Simulation summary

neutral He atom interacting with a neutral Ca atom in vacuum, lowest electronic state found, head-on collision, by centre-of-mass energy by scalar-relativistic CCSD(T) (remark: not checked against measurements) => apsis of the collision at 1000 eV 0.2023 Å, apsis of the collision at 3000 eV 0.1027 Å
gaseous TiCl(NH2)3⁺, doublet, cation of: triamidochlorotitanium by ωB97X-D3(BJ) => Ti-Cl internuclear distance 2.158 Å, shortest distance from the central titanium atom to a ligand nitrogen atom 1.829 Å, center-to-ligand d_max(Ti–N) 2.082 Å, narrowest Cl–Ti–N angle 104 degrees, maximum bond angle θ(Cl-Ti-N) 117 degrees, θ_min(N–Ti–N) 97 degrees
one Y atom on free-standing monolayer 1H-MoSe2 with two Se vacancies, one in each face and as close as they can be by RPBE on r2SCAN+rVV10 geometries (remark: the same calculation in r2SCAN+rVV10 missed its lab check) => −ΔE_ads at the most stable site, relative to the free atom 4.06 eV, ETS − E_free atom for penetration through the sheet -1.10 eV, energy at the most stable site relative to an adatom on the pristine sheet -2.66 eV, saddle-point energy for permeation through the sheet, relative to an adatom on the pristine sheet 0.30 eV
a-Si3N4 with an areal density of 4.3 per nm² for NH2 and 4.3 per nm² for NH, reaction N-H* + Ru(EtCp)2 → N-Ru(EtCp)* + EtCpH (Ru(EtCp)2 = bis(ethylcyclopentadienyl)ruthenium) at a full inhibitor layer of acetic acid (bound by AcOH + NH2* → C2H3O2* + NH3; 4.3 per nm²), less one molecule per cell,, 1.16 nm² cell by optB88-vdW//r2SCAN+rVV10 (remark: not checked against measurements; its edge-sharing tetrahedra may be unusually reactive; one patch of a glass that a learned potential made; the slab has a lower form) => reaction energy to the adsorbed products, relative to the separated reactants 0.88 eV
polar orthorhombic Hf0.5Zr0.5O2 (space group 29) with cation-site Sc at 6.25% and compensating O vacancies on 1.56% of the O sublattice, clamped to the polar phase's (111) plane at +2% biaxial strain, in its own lowest orientation, one quasi-random Hf15Zr15Sc2O63 cell by HSE06 on r2SCAN+rVV10 geometries (remark: not checked against measurements) => highest occupied state relative to that of the polar Pca2_1 film (anion alignment) 0.00 eV, conduction-band offset relative to the polar Pca21 film (anion-aligned) 0.00 eV
dissociation of BHOCH(CH2N(CH3)2)(CH3)* into dmap* and BH* on the Cu(111) surface, dmap: 1-dimethylamino-2-propoxide by rev-vdW-DF2 (remark: this method missed its lab check) => activation energy (Ea) relative to the adsorbed reactant state 1.54 eV
reaction SiH2SiH2* → 2 SiH2* on Co/Si-terminated CoSi(100) precovered with 12.8 Si per nm², 1.17 nm² cell by r2SCAN+rVV10//rev-vdW-DF2 (remark: the same calculation in rev-vdW-DF2 missed its lab check on clean surfaces' barriers; the slab's lower magnetic state isn't used) => activation barrier for the back reaction starting from separately adsorbed products 1.14 eV, coverage-induced shift of the transition-state energy from its clean-surface value, both relative to the gas phase 2.17 eV
Ce-alloyed polar Pca2₁ HfO2 with Ce on 6.25% of cation sites, (111) film at +2% biaxial strain, one quasi-random Hf30Ce2O64 cell by DFT (LDA) (remark: not checked against measurements) => cell parameter a 5.243 Å, b-axis lattice constant 5.051 Å, c-axis length 5.061 Å
amorphous form of Ga2O3, O atom (bonded to 3 Ga; 2.57 Å from the defect) at interstitial H (charge -1; as H on metal; nearest metals Ga at 1.6 Å, Ga at 1.7 Å, Ga at 2.5 Å, Ga at 2.6 Å and Ga at 3.2 Å) by LAK on r2SCAN geometries (remark: such values missed their lab check; a learned potential made the glass; usually not the lowest form at this charge) => electric quadrupole coupling constant C_Q of the O-17 nucleus 4.83 MHz
Al7ScN8 (space group Cm), interstitial Cl atom, an ordered alloy by DFT (r2SCAN) (remark: the guest may have taken a host atom's site) => chlorine Bader net charge at a total defect charge of +2 -0.98 e
silicon carbide (space group F-43m), ISF lying in the (111) plane, with 2×10²⁰ free holes per cm³ by HSE06 on r2SCAN geometries (remark: not checked against measurements) => fault energy per unit area 4.1 mJ/m²
AlN(0001), with NH2 on three in four of the top Al atoms and NH3 on the rest, bis(cyclopentadienyl)dihydridomolybdenum adsorbed, 1.00 nm² cell by r2SCAN+rVV10 (remark: the polar slab has an unscreened field) => shortest H_mol···H_surf contact 2.23 Å, net Bader charge on the adsorbed molecule 0.01 e
amorphous In-Ga-Zn oxide (In:Ga:Zn = 1:3:2), H atom (neighbours Zn at 1.66 Å (which has 3 O), Zn at 1.67 Å (3 O); nearest O at 2.57 and 2.63 Å) at interstitial H (charge -1; as H on metal; nearest metals Zn at 1.7 Å, Zn at 1.7 Å, Ga at 2.8 Å, Ga at 3.0 Å and Ga at 3.4 Å) by DFT (r2SCAN) (remark: such values missed their lab check, which had only other elements; a learned potential made the glass; usually not the lowest form at this charge) => NQCC C_Q for ²H 0.074 MHz, quadrupole asymmetry parameter η 0.20
neutral O atom interacting with a neutral V atom in vacuum, lowest electronic state found, positive if the V end is positive by scalar-relativistic r2SCAN => permanent dipole moment (PDM) at R = 0.125 Å -1.56 D, permanent dipole moment (PDM) at R = 0.15 Å -1.84 D, permanent dipole moment (PDM) at R = 0.2 Å -1.81 D, permanent dipole moment (PDM) at R = 0.25 Å -0.46 D, permanent dipole moment (PDM) at R = 0.3 Å 0.36 D, permanent dipole moment (PDM) at R = 0.35 Å 0.48 D
freestanding (011)-oriented Hf0.5Zr0.5O2 thin film 8 cation layers thick, cut from the ferroelectric orthorhombic Pca2_1 phase, polar axis c, Hf and Zr in alternate planes, 1×2 cell, with 3 × (OH⁻ added on the positive face and H⁺ added on the negative face) per 75 Å² cell by r2SCAN+rVV10 (remark: not checked against measurements; it may have no barrier to the lower form; only metastable) => bulk-normalized polar displacement at the slab center (component along the bulk polarization) 142 %, magnitude of the lateral cation–anion polar displacement at the film's mid-thickness 0.276 Å, polar displacement of cations relative to anions at the film center, toward the positive surface 0.302 Å
thermal ALD of Al3Ta on Al-terminated Al3Ta(110) from TaBr5, then AlI3, then H2, doses: 10 Pa for 2 s then 100 Pa for 10 s then 100 Pa for 10 s, with 5 s purges by a mean-field microkinetic model on RPBE//rev-vdW-DF2 (worse than guessing on published processes) (remark: this model missed its lab check; saturation is unsure, as dense layers rebuild the surface; no growth of Al3Ta; that may be false, as this functional puts deposition too far uphill) => net growth per cycle (GPC) of Al at 200 °C 0.00 atoms/nm², net growth per cycle (GPC) of Ta at 200 °C 0.00 atoms/nm², net growth per cycle (GPC) of Al at 300 °C 0.00 atoms/nm², net growth per cycle (GPC) of Ta at 300 °C 0.033 atoms/nm²
amorphous SiO2 with 4.1 OH per nm², reaction [C4H12NSi]* + Mo(C6H6)2 → [C4H12NSi]Mo(C6H6)* + C6H6 at a full inhibitor layer of bis(dimethylamino)dimethylsilane (bound by SiMe2(NMe2)2 + H* → SiC4H12N* + C2H7N; 2.1 per nm²), less one molecule per cell,, 1.45 nm² cell, gas at 10 Pa by transition-state theory on optB88-vdW//r2SCAN+rVV10 (remark: not checked against measurements; a structure isn't fully relaxed; from a constrained structure, not a true saddle; one patch of a glass that a learned potential made; the reference layer relaxed to a lower form; the slab has a lower form; with estimated vibrations) => log10 of the net turnover frequency in s⁻¹ at 150 °C, neglecting competing reactions -20.0, log10 of the net turnover frequency in s⁻¹ at 250 °C, neglecting competing reactions -16.3, log10 of the net turnover frequency in s⁻¹ at 350 °C, neglecting competing reactions -13.7
amorphous form of In2O3, O atom (bonded to 3 In; 2.88 Å from the defect) at interstitial H (charge -1; as a hydroxyl; nearest metals In at 2.6 Å, In at 2.7 Å, In at 2.8 Å, In at 2.8 Å and In at 3.1 Å) by HSE06 on r2SCAN geometries (remark: such values missed their lab check; a learned potential made the glass; it may ionize in a larger cell; metals trap two of the electrons, and in HSE06 such forms are almost never as stable as charge +1; includes a lasting rearrangement of the glass) => electric quadrupole coupling constant C_Q of the O-17 nucleus 5.66 MHz
amorphous Al2O3 with 7.2 OH/nm², dimethylbis(methylcyclopentadienyl)hafnium adsorbed, 2.22 nm² cell, gas at 10 Pa by transition-state theory on rev-vdW-DF2//r2SCAN+rVV10 (remark: not checked against measurements; includes a surface proton's move; one patch of a glass that a learned potential made; the slab has a lower form) => log10(θ) at adsorption-desorption equilibrium for the intact molecule, 250 °C, reactions ignored -6.1
amorphous InGaZnO_x (In/Ga/Zn molar ratio 5/1/3), Zn atom (bonded to 5 O at 1.90 to 2.42 Å), defect-free, quenched sample 4 by DFT (r2SCAN) (remark: such values missed their lab check; a learned potential made the glass) => ⁶⁷Zn quadrupole coupling C_Q (eQV_zz/h) -26.0 MHz, quadrupole asymmetry parameter η 0.57
amorphous form of InGaZnO4, O atom (neighbours Ga at 1.82 Å (which has 4 O), Zn at 1.90 Å (4 O), Zn at 2.05 Å (4 O); 2.6 Å from the defect) at interstitial H (charge -1; as H on metal; nearest metals In at 1.8 Å, In at 1.9 Å, Ga at 3.1 Å, Ga at 3.2 Å and Zn at 3.4 Å) by DFT (r2SCAN) (remark: such values missed their lab check; a learned potential made the glass; usually not the lowest form at this charge; includes a lasting rearrangement of the glass) => electric quadrupole coupling constant C_Q of the O-17 nucleus -3.97 MHz, quadrupole asymmetry parameter η 0.75
reactant complex of the gas-phase protolysis Pt(CH3)2(cod) + HCOOH → Pt(HCOO)(CH3)(cod) + CH4, singlet; cod: 1,5-cyclooctadiene by PBE0-D3(BJ)//ωB97X-D3(BJ) (remark: not checked against measurements) => H − H(separated reactants) at 298 K -35.6 kJ mol⁻¹
HfSe2 on ZrSe2 (antiparallel heterobilayer, AbC AcB stacking), sites lettered from the bottom, anions in capitals, strained to a common lattice by rev-vdW-DF2 with spin-orbit coupling (remark: not checked against measurements) => vacuum-aligned VBM at Γ (upper-side vacuum) -5.422 eV, layer 1 contribution to the VBM (layers counted from the bottom) 81 %, layer 2 contribution to the VBM (layers counted from the bottom) 19 %, vacuum-aligned CBM at M (top-side vacuum reference) -5.238 eV, proportion of the conduction-band-edge state localised in layer 1 from the bottom 99 %, proportion of the conduction-band-edge state localised in layer 2 from the bottom 1 %
unpassivated CuO(111) surface, ligand transfer O* + NbF5 → O-NbF4* + F*, which hands F to a top Cu atom (originally bonded to 3 O), 1.39 nm² cell by r2SCAN+rVV10 (remark: r2SCAN+rVV10 distorts this crystal's cell) => fluorine-copper distance in the transition-state geometry, for the bond that forms 1.87 Å, niobium-oxygen distance in the transition-state geometry, for the bond that forms 2.00 Å, Nb-F separation at the saddle point (bond broken in the reaction) 2.70 Å, lower limit of the imaginary vibrational frequency at the transition state 155 cm^-1
m-ZrO2 (-101) slab in vacuum (P21/c, 6 cation layers), bare by r2SCAN+rVV10 (remark: not checked against measurements) => d_1,2 (cation layers numbered from the surface, mean of both surfaces) 1.734 Å, d_2,3 (cation layers numbered from the surface, mean of both surfaces) 1.824 Å, d_3,4 (cation layers numbered from the surface, mean of both surfaces) 2.043 Å
zirconium nitride (space group Fm-3m), interstitial Li atom by optB86b-vdW on r2SCAN geometries (remark: not checked against measurements) => Li defect formation energy (reference: elemental bulk Li) 4.00 eV
a-SiCN:H (21 at.% H, Si46N32C26H28), one NH3 molecule, at one cell's bottleneck, in a ring of 9 Si, 3 C and 6 N atoms, centred 1.9 Å from the nearest atom of the undisturbed glass, closest contact H to H 1.66 Å by r2SCAN on r2SCAN+rVV10 geometries (remark: not checked against measurements; the glass is a bond-switching model; for the intact gas, which may also react with the glass) => permeation barrier (highest point on the lowest-barrier path through the glass, relative to the free gas) 1.53 eV, ETS − E_min for diffusion (TS: highest point of the easiest path through the glass, min: lowest-energy site) 2.00 eV
reaction Ru(Cp)* → Ru* + (Cp)* on Ru(0001) by r2SCAN+rVV10//rev-vdW-DF2 (remark: the same calculation in rev-vdW-DF2 missed its lab check; DFT didn't follow the whole path) => activation energy (Ea) relative to the adsorbed reactant state 0.92 eV
gas-phase dissociation Mg(OEt)⁺ → Mg⁺ + OEt by ωB97M-V//ωB97X-D3(BJ) (remark: not checked against measurements; a structure keeps a stray imaginary mode) => ΔE_diss(0 K) 2.71 eV
gaseous P(iPr)Cl2, name: dichloro(isopropyl)phosphine by binary-encounter-Bethe (BEB) theory on Hartree-Fock orbitals with an ωB97M-V threshold (remark: not checked against measurements) => total ionisation cross section σ_ion for 70 eV electrons 17.1 Å², total ionisation cross section σ_ion for 100 eV electrons 16.5 Å², total ionisation cross section σ_ion for 200 eV electrons 12.8 Å², total ionisation cross section σ_ion for 500 eV electrons 7.39 Å², total ionisation cross section σ_ion for 1000 eV electrons 4.44 Å²
silicon (space group Fd-3m), recoil event initiated on the silicon sublattice, bonded to 4 Si, 144-atom cell at 0 K, kicked about 3° off [100], 52° from pointing at a bonded neighbour, on a line that passes 1.9 Å from the Si atom 1.4 Å ahead, one trajectory after a recoil of 15.7 eV by r2SCAN molecular dynamics => PE at 3.26 fs, referenced to the perfect lattice 0.76 eV, PE at 5.51 fs, referenced to the perfect lattice 1.95 eV, PE at 7.86 fs, referenced to the perfect lattice 3.36 eV, PE at 11.67 fs, referenced to the perfect lattice 5.13 eV, PE at 17.34 fs, referenced to the perfect lattice 6.03 eV, PE at 24.99 fs, referenced to the perfect lattice 6.37 eV
gas-phase dissociation SiMe2(nBu)⁻ → SiMe(nBu)⁻ + CH3 by ωB97M-V//ωB97X-D3(BJ) (remark: not checked against measurements) => ΔE_diss(0 K) 3.23 eV